Computed values

compound, symmetry, system, method, "near-Fermi-level density of states (DOS, window half-width ≈ 0.2 eV) [states/eV per atom]"
Ti4MoWC4, Pm, -0.75% isotropic strain within the (001) plane, r2SCAN+rVV10, 0.257